Simulation summary

TaNb3TiN5 (P3m1, No. 156)
functional: WC
computed band-gap energy: 0.00 eV

CdZn5S4Se2 (P3m1)
functional: r2SCAN+D4
computed band-gap energy: 1.35 eV

ReWSe2Te2 (P3m1, No. 156)
functional: SCAN
computed band-gap energy: 0.00 eV

zinc telluride, +1% [111] uniaxial strain
functional: rMS-RPBEl
computed band-gap energy: 1.29 eV
experiment: unstrained ZnTe (F-43m): band gap 2.2 eV (approximate)

ordered Si0.5Ge0.5 (P4322, No. 95)
functional: HSEsol
computed band-gap energy: 0.89 eV
experiment: Si0.5Ge0.5 (alloy, amorphous): optical gap 1.43 eV (film, hydrogenated a-Si,Ge:H, about 50 at.% Ge, magnetron sputtered, Tauc plot)

In2AlGaS4 (Cm, No. 8), +0.5% isotropic strain within the (010) plane
functional: DFT-HSE06
computed band-gap energy: 1.62 eV

L10 VIr (P4/mmm, No. 123)
functional: DFT-HSE06
computed band-gap energy: 0.00 eV

antiperovskite Sr3SnO (Pm-3m, No. 221), [001] axis strained by +1.6%, remaining dimensions unchanged
functional: AM05
computed band-gap energy: 0.00 eV